Computed values

According to evGW0@r2SCAN, NbTa3O10 (space group Cm) has a calculated energy gap of 3.40 eV.